DFT results

ZrTaCoNi3 [R3m]; BEEF-vdW; ΔE_mix vs. F-43m ZrTaCo4 and F-43m ZrTaNi4 -3.278 meV/atom
Co2Ni2TaZr [Imm2, No. 44]; PBEsol+SOC; ΔE_mix vs. F-43m ZrTaCo4 and F-43m ZrTaNi4 -3.268 meV/atom